Computed values

Compound & Symmetry & Case & Method & Result \\
\hline
VLiRb$_2$S$_4$ & Fddd & for T = 300 K & r2SCAN+rVV10 & lattice thermal conductivity along the a axis 0.79 W m⁻¹ K⁻¹; b-direction phonon thermal conductivity k$_{ph}$ 0.46 W m⁻¹ K⁻¹; κ$_{lat}$ (c axis) 0.42 W m⁻¹ K⁻¹ \\
cinnabar (mercury sulfide) & - & mobile electrons & PBEsol on HSE06 bands+SOC & 300 K charge-carrier drift mobility parallel to the a-axis 38 cm²/(V s); drift mobility along the c axis at room temperature 64 cm²/(V s) \\
NaAlF$_4$ (sodium tetrafluoroaluminate) & Cmcm & free holes & r2SCAN+SOC & maximum power factor divided by relaxation time at room temperature 19 ×10¹⁰ W/(m K² s); maximum power factor divided by relaxation time at 600 K 32 ×10¹⁰ W/(m K² s); maximum power factor divided by relaxation time at 900 K 40 ×10¹⁰ W/(m K² s) \\
BaLaAgSeS2 & Cmcm & electrons & r2SCAN+SOC & thermopower S with 1e+18 carriers/cm³ at room temperature -496 uV/K; thermopower S with 1e+19 carriers/cm³ at room temperature -300 uV/K; thermopower S with 1e+20 carriers/cm³ at room temperature -124 uV/K; thermopower S with 1e+21 carriers/cm³ at room temperature -30 uV/K \\